Tl2CdSnTe4 in I-42m, no. 121 by DFT (PBEsol) => crystal density 7.64 g/cm3, DOS at EF 0.02 per eV per atom
Cu6NbVSe8 in P-42m by hybrid DFT (HSE06) => calculated VBM–CBM gap 1.81 eV